Sc$_{2}$Ga$_{3}$ intermetallic (Immm), (100) plane strained biaxially by +1% by GGA-PBEsol => volume 18.5 Å3/atom
stannite CuMn$_{2}$InSe$_{4}$, under uniaxial strain of -0.5% in the [110] direction by vdW-DF-C09 => magnetic moment per atom 0.00 μB/atom
ScOI (C2/m), -3% biaxial strain in the (100) plane, other dimensions held by DFT-LDA => reciprocal of the direction-averaged inverse hole effective mass 0.656 m₀
SiCl$_{4}$ (I$\bar{4}$3m) by PET-OMat-S+D3(BJ) (machine-learned potential) => compression modulus 4 GPa
VCoNiSi3 (R3m), +2.25% uniaxial strain along [1-100], other dimensions held by HSE => lowest photon energy hν with α ≥ 10 μm⁻¹ 1.485 eV, R(589 nm) 53.09 %, real part of the complex refractive index at 589 nm 4.883, 589 nm extinction coefficient 2.651, real part of the complex refractive index at 193 nm 1.887, 193 nm extinction coefficient 2.690
lead scandium bismuth oxide Pb$_{2}$ScBiO$_{6}$ (Fm$\bar{3}$m) by GGA-PBEsol (remark: doubtful) => reciprocal of the direction-averaged inverse hole effective mass 1.563 m₀
Cs$_{2}$MgIBr$_{3}$ (Immm), at 1.5 gigapascals by MGGAC => lowest photon energy hν with α ≥ 10 μm⁻¹ 6.359 eV, R(589 nm) 7.328 %, real part of the complex refractive index at 589 nm 1.742, 589 nm extinction coefficient 0.000, real part of the complex refractive index at 193 nm 2.309, 193 nm extinction coefficient 0.177
barium bismuth scandium oxide BaBi$_{2}$Sc$_{2}$O$_{7}$ (R32) by r²SCAN => calculated smallest direct gap 4.116 eV
Mg$_{2}$Ni$_{2}$Ga$_{3}$ intermetallic (C2/m) by GGA-PBEsol => DOS within ~0.2 eV of E$_{F}$ 0.305 states/eV per atom
KAl$_{6}$ intermetallic (Pm$\bar{3}$m) by DFT-LDA => volume 33.6 Å3/atom
CSe$_{2}$ (P4$_{2}$/mnm), at 1.5 gigapascals by optB88-vdW => volume 26.0 Å3/atom
Mn$_{2}$Ni$_{3}$Au$_{3}$ intermetallic (Pmmm) by HISS (remark: doubtful: it relaxed to a cell whose proportions differ from the given one's by over 8%) => DOS within ~0.2 eV of E$_{F}$ 0.250 states/eV per atom, near-E$_{F}$ spin polarization -17.76 %, largest local magnetic moment (spin contribution) 4.530 μ_B
Pd$_{5}$RhCo$_{10}$ intermetallic (C222) by optPBE-vdW (remark: doubtful) => magnetic moment per atom 1.24 μB/atom
Mg$_{3}$Y$_{4}$Ag intermetallic (P4/mmm), (110) plane strained biaxially by -0.5% by r²SCAN => a 3.751 Å, c-axis length 15.01 Å, ρ 4.217 g/cm^3, mean nearest-neighbour distance 3.218 Å, d$_{min}$(Ag–first shell) 3.158 Å, maximum distance from Ag to its first-shell neighbors 3.176 Å
cesium erbium oxide CsErO$_{2}$ (R$\bar{3}$m), with the lattice vectors of CsScO$_{2}$ by TASK => largest local magnetic moment (spin contribution) 2.898 μ_B
magnesium lithium tin sulfide MgLi$_{2}$SnS$_{4}$ (P$\bar{4}$2m) by DFT-LDA (remark: doubtful) => m$_{e}$* 0.30 m₀